Relaxed structures from a DFT study of atomic Br adsorbed on Al-terminated Al3Ta(110) precovered with 8.6 C per nm²

They can include metastable forms and reference structures, such as a clean host or a free molecule. Learned potentials proposed many of the starting structures, and made any amorphous part.

A slab (Al66BrC12Ta18), relaxed in rev-vdW-DF2 with the first 48 atoms held:
97
Lattice="10.8783 0 0 -2.7196 12.8247 0 0 0 25" pbc="T T F"
Al 1.36 2.138 6
Al 4.079 2.138 6
Al 6.799 2.138 6
Al 9.518 2.138 6
Al -1.36 6.412 6
Al 1.36 6.412 6
Al 4.079 6.412 6
Al 6.799 6.412 6
Al -1.36 10.687 6
Al 1.36 10.687 6
Al 4.079 10.687 6
Al 6.799 10.687 6
Al 0 0 7.36
Ta 2.72 0 7.36
Al 5.439 0 7.36
Ta 8.159 0 7.36
Ta 0 4.275 7.36
Al 2.72 4.275 7.36
Ta 5.439 4.275 7.36
Al 8.159 4.275 7.36
Al 0 8.55 7.36
Ta 2.72 8.55 7.36
Al 5.439 8.55 7.36
Ta 8.159 8.55 7.36
Al 1.36 2.138 8.72
Al 4.079 2.138 8.72
Al 6.799 2.138 8.72
Al 9.518 2.138 8.72
Al -1.36 6.412 8.72
Al 1.36 6.412 8.72
Al 4.079 6.412 8.72
Al 6.799 6.412 8.72
Al -1.36 10.687 8.72
Al 1.36 10.687 8.72
Al 4.079 10.687 8.72
Al 6.799 10.687 8.72
Ta 0 0 10.079
Al 2.72 0 10.079
Ta 5.439 0 10.079
Al 8.159 0 10.079
Al 0 4.275 10.079
Ta 2.72 4.275 10.079
Al 5.439 4.275 10.079
Ta 8.159 4.275 10.079
Ta 0 8.55 10.079
Al 2.72 8.55 10.079
Ta 5.439 8.55 10.079
Al 8.159 8.55 10.079
Al 1.267 2.114 11.246
Al 6.697 2.15 11.248
Al 9.436 2.089 11.249
Al 4.025 2.111 11.255
Al -1.296 10.69 11.348
Al 6.882 6.382 11.384
Al 4.115 10.735 11.396
Al 1.44 6.33 11.578
Al -1.326 6.394 11.565
Al 4.166 6.432 11.566
Al 1.403 10.797 11.592
Al 6.846 10.799 11.564
Ta 2.476 0.224 12.709
Ta 7.911 0.299 12.71
Ta 0.016 3.982 12.846
Ta 8.146 8.544 12.766
Ta 2.747 8.602 12.793
Al 2.689 3.653 12.872
Al 8.131 3.663 12.912
Ta 5.504 4.056 12.925
Al 5.244 0.44 12.995
Al 10.689 0.426 12.992
Al -0.026 8.8 12.998
Al 5.422 9.006 13.077
C 1.216 2.098 13.346
C 6.672 2.091 13.349
C 1.556 5.222 13.483
C -1.208 7.112 13.641
C 4.246 7.178 13.636
C 7.178 10.142 13.739
C 1.733 10.103 13.794
C 6.992 5.03 13.955
Al 6.181 6.764 13.959
Al -1.789 10.929 13.95
Al 3.691 10.954 14.089
Al 0.647 6.707 14.382
C 9.477 3.617 14.508
C 3.953 3.684 14.484
Al 8.83 5.534 14.549
Al 3.289 5.633 14.456
C 3.956 0.639 14.602
C 9.354 0.573 14.565
Al 6.146 11.48 14.786
Al 0.844 11.556 14.761
Al 2.572 2.076 15.017
Al 8.016 2.063 15.048
Al -0.116 2.111 15.064
Al 5.319 2.189 15.068
Br -0.811 10.713 16.373

A slab (Al66BrC12Ta18), relaxed in rev-vdW-DF2 with the first 48 atoms held:
97
Lattice="10.8783 0 0 -2.7196 12.8247 0 0 0 25" pbc="T T F"
Al 1.36 2.138 6
Al 4.079 2.138 6
Al 6.799 2.138 6
Al 9.518 2.138 6
Al -1.36 6.412 6
Al 1.36 6.412 6
Al 4.079 6.412 6
Al 6.799 6.412 6
Al -1.36 10.687 6
Al 1.36 10.687 6
Al 4.079 10.687 6
Al 6.799 10.687 6
Al 0 0 7.36
Ta 2.72 0 7.36
Al 5.439 0 7.36
Ta 8.159 0 7.36
Ta 0 4.275 7.36
Al 2.72 4.275 7.36
Ta 5.439 4.275 7.36
Al 8.159 4.275 7.36
Al 0 8.55 7.36
Ta 2.72 8.55 7.36
Al 5.439 8.55 7.36
Ta 8.159 8.55 7.36
Al 1.36 2.138 8.72
Al 4.079 2.138 8.72
Al 6.799 2.138 8.72
Al 9.518 2.138 8.72
Al -1.36 6.412 8.72
Al 1.36 6.412 8.72
Al 4.079 6.412 8.72
Al 6.799 6.412 8.72
Al -1.36 10.687 8.72
Al 1.36 10.687 8.72
Al 4.079 10.687 8.72
Al 6.799 10.687 8.72
Ta 0 0 10.079
Al 2.72 0 10.079
Ta 5.439 0 10.079
Al 8.159 0 10.079
Al 0 4.275 10.079
Ta 2.72 4.275 10.079
Al 5.439 4.275 10.079
Ta 8.159 4.275 10.079
Ta 0 8.55 10.079
Al 2.72 8.55 10.079
Ta 5.439 8.55 10.079
Al 8.159 8.55 10.079
Al 1.308 2.129 11.281
Al 4.011 2.128 11.29
Al 6.745 2.117 11.333
Al 9.468 2.091 11.252
Al -1.403 10.682 11.402
Al -1.346 6.384 11.498
Al 4.122 6.477 11.539
Al 4.035 10.729 11.455
Al 6.798 10.755 11.457
Al 1.466 6.345 11.599
Al 6.857 6.356 11.551
Al 1.308 10.72 11.558
Ta 2.587 0.175 12.73
Al 0.042 8.442 12.725
Ta 8.16 0.16 12.789
Al 8.159 3.886 12.765
Ta 0.049 4.092 12.788
Ta 8.191 8.549 12.801
Ta 5.445 4.106 12.9
Ta 2.73 8.689 12.868
Al 5.44 8.785 12.907
Al -0.04 0.425 12.982
Al 5.407 0.353 12.957
Al 2.646 3.449 13.233
C 1.177 2.115 13.39
C 6.544 2.188 13.441
C 1.585 5.225 13.478
C 7.003 5.312 13.52
C -1.162 7.08 13.595
C 4.273 7.19 13.592
C 1.099 9.875 13.744
Al -0.842 10.388 14.037
Al 7.393 10.928 14.074
Al 4.323 10.886 14.2
C 9.336 0.817 14.313
C -1.645 12.107 14.252
Al 3.281 5.728 14.424
Al 6.148 6.863 14.364
C 9.398 3.742 14.45
C 4.107 3.921 14.481
Al 8.718 5.67 14.527
Al 0.605 6.615 14.544
C 3.945 0.433 14.559
Al 8.036 2.223 14.8
Al 4.911 2.17 14.885
Al 1.879 11.341 14.885
Al -0.172 2.224 14.969
Al 1.999 0.722 15.313
Br 6.589 2.166 16.781

A slab (Al66C12Ta18), relaxed in rev-vdW-DF2 with the first 48 atoms held:
96
Lattice="10.8783 0 0 -2.7196 12.8247 0 0 0 25" pbc="T T F"
Al 1.36 2.138 6
Al 4.079 2.138 6
Al 6.799 2.138 6
Al 9.518 2.138 6
Al -1.36 6.412 6
Al 1.36 6.412 6
Al 4.079 6.412 6
Al 6.799 6.412 6
Al -1.36 10.687 6
Al 1.36 10.687 6
Al 4.079 10.687 6
Al 6.799 10.687 6
Al 0 0 7.36
Ta 2.72 0 7.36
Al 5.439 0 7.36
Ta 8.159 0 7.36
Ta 0 4.275 7.36
Al 2.72 4.275 7.36
Ta 5.439 4.275 7.36
Al 8.159 4.275 7.36
Al 0 8.55 7.36
Ta 2.72 8.55 7.36
Al 5.439 8.55 7.36
Ta 8.159 8.55 7.36
Al 1.36 2.138 8.72
Al 4.079 2.138 8.72
Al 6.799 2.138 8.72
Al 9.518 2.138 8.72
Al -1.36 6.412 8.72
Al 1.36 6.412 8.72
Al 4.079 6.412 8.72
Al 6.799 6.412 8.72
Al -1.36 10.687 8.72
Al 1.36 10.687 8.72
Al 4.079 10.687 8.72
Al 6.799 10.687 8.72
Ta 0 0 10.079
Al 2.72 0 10.079
Ta 5.439 0 10.079
Al 8.159 0 10.079
Al 0 4.275 10.079
Ta 2.72 4.275 10.079
Al 5.439 4.275 10.079
Ta 8.159 4.275 10.079
Ta 0 8.55 10.079
Al 2.72 8.55 10.079
Ta 5.439 8.55 10.079
Al 8.159 8.55 10.079
Al 1.27 2.119 11.239
Al 6.705 2.142 11.25
Al 4.023 2.103 11.254
Al 9.45 2.086 11.253
Al 6.877 6.381 11.381
Al -1.308 10.717 11.395
Al 4.118 10.739 11.397
Al 6.843 10.785 11.55
Al 1.432 6.317 11.558
Al -1.326 6.392 11.57
Al 4.167 6.42 11.568
Al 1.392 10.789 11.585
Ta 2.497 0.269 12.699
Ta 7.928 0.285 12.708
Ta 0.02 3.995 12.843
Ta 8.129 8.546 12.773
Ta 2.724 8.582 12.803
Al 2.696 3.651 12.874
Al 8.138 3.664 12.909
Ta 5.516 4.049 12.929
Al 5.261 0.395 12.986
Al 10.711 0.355 12.973
Al -0.044 8.819 13.013
Al 5.409 8.999 13.082
C 1.227 2.092 13.334
C 6.685 2.078 13.343
C 1.574 5.225 13.492
C -1.211 7.095 13.642
C 4.253 7.181 13.641
C 1.788 10.175 13.727
C 7.212 10.152 13.733
C 6.996 5.016 13.971
Al 6.19 6.756 13.959
Al -1.689 10.891 14.067
Al 3.723 10.96 14.101
Al 0.671 6.735 14.337
C 9.367 0.563 14.54
C 9.489 3.608 14.501
C 3.963 3.669 14.482
Al 3.312 5.621 14.454
C 3.936 0.597 14.558
Al 8.835 5.524 14.554
Al 0.75 11.49 14.805
Al 6.181 11.472 14.801
Al -0.107 2.09 15.025
Al 2.577 2.062 15.019
Al 5.317 2.15 15.045
Al 8.023 2.051 15.037
